DFT-r2SCAN gives O-site F in amorphous Ga-Zn mixed oxide ([Ga]:[Zn] = 1:1) (Q = +1, fluoride ion, CN = 3, r(Ga–F) = 1.86 Å, r(Zn–F) = 2.09/2.21 Å) (remark: a learned potential made the glass) a highest harmonic frequency from a partial Hessian of the defect atoms only of 457 cm-1 and an atoms-in-molecules (AIM) charge on that fluorine atom of -0.78 e. DFT-r2SCAN predicts that F_O in amorphous In-Ga-Zn-O (In:Ga:Zn = 1:1:2) (charge -1, as a fluoride ion, with two electrons trapped near it, with F bonded to Ga at 1.94 Å, In at 2.22 Å) (remark: a learned potential made the glass; the ion has left its site, so it's more like an interstitial near a neutral vacancy) has a highest harmonic frequency from a partial Hessian of the defect atoms only of 404 cm-1 and an atoms-in-molecules (AIM) charge on that fluorine atom of -0.80 e. DFT-r2SCAN predicts that O-site F in amorphous In-Ga mixed oxide ([In]:[Ga] = 1:5) (net charge +1, twofold-coordinated fluoride, F–Ga distances 1.91 and 1.97 Å) (remark: a learned potential made the glass) has a highest harmonic frequency from a partial Hessian of the defect atoms only of 428 cm-1 and an atoms-in-molecules (AIM) charge on that fluorine atom of -0.78 e. DFT-r2SCAN gives a substitutional fluorine impurity (F_O) in amorphous InGaZnO4 (charge -1, as a fluoride ion, with two electrons trapped near it, with F bonded to Ga at 2.11 Å, In at 2.27 Å, In at 2.44 Å, In at 2.48 Å) (remark: a learned potential made the glass; in a larger cell the conduction band may take its electrons) a highest harmonic frequency from a partial Hessian of the defect atoms only of 305 cm-1 and an atoms-in-molecules (AIM) charge on that fluorine atom of -0.82 e. DFT-r2SCAN predicts that O-site Cl in amorphous Ga-Zn mixed oxide ([Ga]:[Zn] = 1:5) (charge +1, as a chloride ion, with Cl bonded to Ga at 2.27 Å, Zn at 2.34 Å, Zn at 2.48 Å) (remark: a learned potential made the glass) has a highest harmonic frequency from a partial Hessian of the defect atoms only of 298 cm-1 and an atoms-in-molecules (AIM) charge on that chlorine atom of -0.64 e. DFT-r2SCAN gives interstitial F in amorphous In-Ga-O with an In/Ga atomic ratio of 1/1 (charge -1, as a fluoride ion, with F bonded to In at 2.17 Å, Ga at 2.24 Å, In at 2.62 Å) (remark: a learned potential made the glass) a highest harmonic frequency from a partial Hessian of the defect atoms only of 335 cm-1 and an atoms-in-molecules (AIM) charge on that fluorine atom of -0.81 e. DFT-r2SCAN gives oxygen interstitial (O_i) in a-In-Ga-Zn-O with In:Ga:Zn = 1:4:1 (charge -2, as an oxide ion, with O bonded to Ga at 1.88 Å, Zn at 2.02 Å, Zn at 2.11 Å, Ga at 2.20 Å) (remark: a learned potential made the glass) a highest harmonic frequency from a partial Hessian of the defect atoms only of 552 cm-1 and an atoms-in-molecules (AIM) charge on that oxygen atom of -1.30 e. DFT-r2SCAN predicts that O-site N in amorphous In-Ga mixed oxide ([In]:[Ga] = 1:2) (charge -1, as a nitride ion, with N bonded to Ga at 1.87 Å, Ga at 1.93 Å, In at 2.11 Å, In at 2.19 Å) (remark: a learned potential made the glass) has a highest harmonic frequency from a partial Hessian of the defect atoms only of 713 cm-1 and an atoms-in-molecules (AIM) charge on that nitrogen atom of -1.59 e. DFT-r2SCAN gives Cl on O's site in amorphous In-Ga-Zn oxide (In:Ga:Zn = 10:1:1) (charge +1, as a chloride ion, with Cl bonded to In at 2.45 Å, In at 2.78 Å) (remark: a learned potential made the glass) a highest harmonic frequency from a partial Hessian of the defect atoms only of 279 cm-1 and an atoms-in-molecules (AIM) charge on that chlorine atom of -0.66 e. DFT-r2SCAN predicts that O-site F in amorphous In-Zn mixed oxide ([In]:[Zn] = 2:1) (Q = +1, fluoride ion, CN = 3, r(In–F) = 2.22 Å, r(Zn–F) = 2.26/2.37 Å) (remark: a learned potential made the glass) has a highest harmonic frequency from a partial Hessian of the defect atoms only of 282 cm-1 and an atoms-in-molecules (AIM) charge on that fluorine atom of -0.81 e. DFT-r2SCAN predicts that F_O in amorphous In-Ga-Zn-O (In:Ga:Zn = 1:1:4) (charge +1, as a fluoride ion, with F bonded to Ga at 2.01 Å, Ga at 2.02 Å, Zn at 2.11 Å) (remark: a learned potential made the glass) has a highest harmonic frequency from a partial Hessian of the defect atoms only of 348 cm-1 and an atoms-in-molecules (AIM) charge on that fluorine atom of -0.80 e. DFT-r2SCAN gives one added water molecule (whole or as two hydroxyls) in amorphous In-Ga-Zn oxide (In:Ga:Zn = 5:1:6) (charge 0, as two hydroxyls, with O bonded to Zn at 1.99 Å, In at 2.30 Å, In at 2.47 Å, and O bonded to Zn at 2.01 Å, Zn at 2.03 Å, In at 2.16 Å) (remark: a learned potential made the glass) a highest harmonic frequency from a partial Hessian of the defect atoms only of 3721 cm-1 and an average Bader effective charge of the O in question of -1.27 e. DFT-r2SCAN gives a substitutional fluorine impurity (F_O) in amorphous Ga2O3 (charge -1, as a fluoride ion, with two electrons trapped near it, with F bonded to Ga at 1.96 Å, Ga at 1.99 Å) (remark: a learned potential made the glass; the ion has left its site, so it's more like an interstitial near a neutral vacancy) a highest harmonic frequency from a partial Hessian of the defect atoms only of 445 cm-1 and an atoms-in-molecules (AIM) charge on that fluorine atom of -0.80 e. DFT-r2SCAN gives interstitial F in amorphous In-Zn-O with an In/Zn atomic ratio of 1/2 (net charge -1, twofold-coordinated fluoride, F–In distances 2.16 and 2.23 Å) (remark: a learned potential made the glass) a highest harmonic frequency from a partial Hessian of the defect atoms only of 342 cm-1 and an atoms-in-molecules (AIM) charge on that fluorine atom of -0.80 e. DFT-r2SCAN predicts that N on O's site in amorphous In-Ga-Zn oxide (In:Ga:Zn = 1:2:1) (charge -1, as a nitride ion, with N bonded to Ga at 1.89 Å, Ga at 1.94 Å, Ga at 2.10 Å, In at 2.26 Å) (remark: a learned potential made the glass) has a highest harmonic frequency from a partial Hessian of the defect atoms only of 655 cm-1 and an atoms-in-molecules (AIM) charge on that nitrogen atom of -1.58 e. DFT-r2SCAN gives incorporated water (one molecule, as H2O or two hydroxyls) in amorphous In-Ga-Zn-O with [In]:[Ga]:[Zn] = 1:3:6 (charge 0, as two hydroxyls, with O bonded to Zn at 1.93 Å, Zn at 1.93 Å, and O bonded to Ga at 1.86 Å, Zn at 1.92 Å) (remark: a learned potential made the glass) a highest harmonic frequency from a partial Hessian of the defect atoms only of 3524 cm-1 and an average Bader effective charge of the O in question of -1.29 e.